DFT results

crystal, space group, method, enthalpy of formation [eV per atom]
Ni7Sb3, "C2/m, monoclinic", r2SCAN, -0.03
C14H13BClF2N3O, "P-1, triclinic", r2SCAN+rVV10, -0.37